{"formula": "orthorhombic Cs2 Hf1 O3", "sg": "Cmcm, orthorhombic", "xc": "r2SCAN+rVV10", "ΔEf [eV per atom]": -2.76}
{"formula": "rhombohedral Ga2 Mg1 S2 Se2", "sg": "R-3m, rhombohedral", "xc": "HSE06+D3", "calculated Eg (direct) [eV]": 2.51, "bandgap calculated with spin–orbit coupling (SOC) [eV]": 2.46, "crystal density [g/cm^3]": 4.23, "decomposition energy (negative if stable) [meV/atom]": -9}
{"formula": "orthorhombic C1 Fe2 Ga1 Y1", "sg": "Cmcm, orthorhombic", "xc": "r²SCAN", "largest atom-resolved magnetic moment [Bohr magnetons]": 2.09, "μ_0M_s [T]": 0.00, "absolute spin polarisation at the Fermi level [%]": 0.00, "min(E_non-FM) − EFM [meV per magnetic atom]": -157}
{"formula": "Li6ZnO4", "sg": "P42/nmc", "case": "N on O's site", "xc": "the study of a defect in HSE06 (on r2SCAN+rVV10's structures)", "EC − ED (HSE06) [eV]": 4.68, "acceptor transition level of the defect above the valence band maximum (HSE06) [eV]": 2.63, "ionisation energy of the defect's deepest level with respect to the nearer band edge (HSE06) [eV]": 2.63}
{"formula": "tetragonal Ag1 As1 Ga2 Se2", "sg": "I-4m2, tetragonal", "xc": "HSE06 with spin-orbit coupling where it matters, at 300 K", "hole density-of-states effective mass (HSE06) [m₀]": 0.42}
{"formula": "tetragonal Al1 Fe5 Ga2", "sg": "I4/mmm, tetragonal", "xc": "r²SCAN", "atomic volume [Å³/atom]": 12.6}
{"formula": "ScGaO3", "sg": "C2/m", "xc": "r2SCAN+rVV10", "me* [m₀]": 0.48}
{"formula": "orthorhombic lanthanum tantalum oxynitride", "sg": "Fmmm, orthorhombic", "xc": "HSE06", "calculated band gap [eV]": 1.64, "experiment": "LaTaON2 (perovskite): optical gap = 2.0 eV (powder, from absorption onset wavelength, diffuse reflectance)"}